Calculated properties

[ωB97X-D3(BJ)] gas-phase abstraction Cu(P(CH3)3)(acac) + CH3 → Cu(CH3C(O)CHC(CH2)O)(P(CH3)3) + CH4, acac: acetylacetonate: reaction entropy at 298 K and 1 bar = -7.0 J/(mol K), zero-point contribution to the reaction enthalpy = 4.6 kJ/mol
[r2SCAN on HSE06 geometries] alpha-Al2O3 (R-3c), Hf on Al's site next to Si on Al's site, charge -1, spin 1/2, about C3 symmetry (remark: this charge is never the stable one): net spin on all the Al atoms = 0.04 electrons, net spin on all the Hf atoms = 0.04 electrons, net spin on all the O atoms = 0.43 electrons, net spin on all the Si atoms = 0.49 electrons
[PBEsol] scandium-doped ZrO2 in the polar Pca2_1 phase, Sc on 12.5% of cation sites with compensating V_O on 3.12% of O sites, in-plane lattice fixed to the polar phase's (111) plane at 0% biaxial strain, most stable orientation of this phase, one Zr28Sc4O62 special quasirandom structure (remark: not checked against measurements; the best-oriented polar phase is strongly distorted): calculated band gap (counting any defect levels) = 3.6 eV
[TASK on r2SCAN geometries] α-Ga2O3 (R-3c) with Hf on 1.56% of the Ga sites (6.5×10²⁰ cm⁻³), periodic array of neutral dopants, at the undoped r2SCAN lattice, no spin-orbit coupling (remark: not checked against measurements): dopant scattering potential for electrons (rms matrix element times cell volume, between states 0.59 Å⁻¹ apart and 1.04 eV from the band edge) = 23 eV Å³